Simulation summary

- Mo(CH2CHCH2)4 adsorbed on the Mo(110) surface precovered with 2.9 × 10^14 CH2CHCH2/cm², 1.75 nm² cell: rev-vdW-DF2 (remark: the layer rearranges into a higher form than its reference, and a lower one may exist; the search may have missed a lower arrangement of the layer) shortest interfacial C–Mo bond, adsorbate C to surface Mo 2.26 Å, shortest interfacial H–Mo bond, adsorbate H to surface Mo 2.14 Å, longest molybdenum-carbon bond length in the adsorbate 2.53 Å, longest carbon-carbon bond length in the adsorbate 1.52 Å